Computed values

[rVV10] ordered Zr0.5Ti0.5Te2 (P2/m, No. 10), ε_biax = -1.2% in the (100) plane (remark: doubtful): density of states within about 0.2 eV of the Fermi level = 0.380 states/eV per atom
[optPBE-vdW] AlAg3 (Cmmm, No. 65): density of states within about 0.2 eV of the Fermi level = 0.279 states/eV per atom, mean Fermi velocity = 9.842 10⁵ m/s
[r²SCAN] AlCo2Si2 (P-3m1, No. 164), +1.5% biaxial strain in (10-10), no Poisson relaxation: density of states within about 0.2 eV of the Fermi level = 0.292 states/eV per atom, energy relative to the unstrained cell = 8.213 meV/atom, mean in-plane stress, positive in tension = 6.999 GPa
[r²SCAN] ordered Sn0.5Ge1.5C (Cm, No. 8), pressure: 2 GPa: density of states within about 0.2 eV of the Fermi level = 0.262 states/eV per atom
[r²SCAN] D019 Mn3Ge, ε_biax = +2.4% in the (11-20) plane: density of states within about 0.2 eV of the Fermi level = 0.772 states/eV per atom, spin polarisation near the Fermi level = -40.79 %, largest spin moment on one atom = 3.713 μB, energy relative to the unstrained cell = 7.180 meV/atom, mean in-plane stress, positive in tension = 3.222 GPa [measured: unstrained Mn3Ge (D0_19, P63/mmc): ordered moment 2.4 μB (for Mn, 77 K, composition Mn3.4Ge)]
[AM05+SOC] AgTiMg4 (P4/mmm, No. 123): density of states within about 0.2 eV of the Fermi level = 0.650 states/eV per atom
[r²SCAN] ordered Mo0.5W0.5V2 (F-43m, No. 216): density of states within about 0.2 eV of the Fermi level = 0.527 states/eV per atom
[PBEsol] In4N3Sb (P3m1), on the lattice of In4N3As: density of states within about 0.2 eV of the Fermi level = 0.259 states/eV per atom
[HISS] TaMo2 (Fd-3m): density of states within about 0.2 eV of the Fermi level = 0.535 states/eV per atom, shear modulus (Hill average) = 72.79 GPa, Young's modulus (Hill average) = 200.4 GPa, elastic constant C11 = 331.6 GPa, elastic constant C12 = 239.1 GPa, elastic constant C44 = 98.61 GPa
[HSE06] Ag3Sc2Ba (P4/mmm, No. 123), lattice parameters set to BaY2Ag3 values: density of states within about 0.2 eV of the Fermi level = 0.877 states/eV per atom
[GAM] GaZnMg (F-43m, No. 216): density of states within about 0.2 eV of the Fermi level = 0.367 states/eV per atom, mean Fermi velocity = 10.28 10⁵ m/s, shear modulus (Hill average) = 15.98 GPa, Young's modulus (Hill average) = 41.95 GPa, elastic constant C11 = 50.89 GPa, elastic constant C12 = 30.61 GPa
[vdW-DF2] SrGa2 (I41/amd): density of states within about 0.2 eV of the Fermi level = 0.654 states/eV per atom
[r2SCAN+rVV10] TaZrBa2O6 (Fm-3m, No. 225), lattice parameters set to Ba2TiTaO6 values: density of states within about 0.2 eV of the Fermi level = 0.177 states/eV per atom
[r2SCAN+SOC] Ag7Ir (Fm-3m, No. 225): density of states within about 0.2 eV of the Fermi level = 0.403 states/eV per atom
[vdW-DF-cx] TaCrF6 (Fm-3m, No. 225): density of states within about 0.2 eV of the Fermi level = 1.685 states/eV per atom, spin polarisation near the Fermi level = 24.89 %, largest spin moment on one atom = 4.158 μB
[LDA] AgCuSr (P-6m2, No. 187): density of states within about 0.2 eV of the Fermi level = 0.392 states/eV per atom